Calculated properties

Crystal; Symmetry; Method; Result
K2TaSe2 (0001) surface; P6_3/mmc; r²SCAN+rVV10; E_surf 0.38 J/m²
WSi2N4; R3m; r²SCAN+rVV10; magnetic moment per atom 0.00 Bohr magnetons per atom